We ran PBE+D3(BJ) on Si3C2Ge (Pmm2) (-0.8% biaxial strain in the (010) plane) and found that its density of states within about 0.4 eV of the Fermi level is 0.134 states/eV per atom.

When TaW2PtSe8 (P-6m2) is calculated with LDA, the density of states within about 0.4 eV of the Fermi level is 0.411 states/eV per atom.

We ran r2SCAN+rVV10 on Sn3C2Ge (Cm) and found that its density of states within about 0.4 eV of the Fermi level is 0.108 states/eV per atom.

We ran GGA-PBE on NbZr3Hf2N6 (P3m1) (+3.6% shear strain between [1-100] and [0001]) and found that its density of states within about 0.4 eV of the Fermi level is 0.286 states/eV per atom.

When Pd10HfCa (P6/mmm) is calculated with LDA, the density of states within about 0.4 eV of the Fermi level is 0.755 states/eV per atom.

We ran r2SCAN+rVV10 on Ti5ZrN6 (C2/m) and found that its density of states within about 0.4 eV of the Fermi level is 0.395 states/eV per atom.

When Hf2WSiO8 (P2) is calculated with GGA-PBE, the density of states within about 0.4 eV of the Fermi level is 0.423 states/eV per atom.

We ran vdW-DF2 on W3NbS7Se (Pm) (+1.5% uniaxial strain along [010]) (remark: doubtful) and found that its density of states within about 0.4 eV of the Fermi level is 0.234 states/eV per atom.